Calculated properties

| Crystal | Symmetry | Functional | Remark | Energy of mixing from Au4Si and Au4Sn in the I-42m structure [meV/atom] |
|---|---|---|---|---|
| ordered Au4Sn0.5Si0.5 | P-42m, #111 | PET-OMat-S (machine-learned potential) | doubtful: the cell and its end members may not have kept one structure | 9.152 |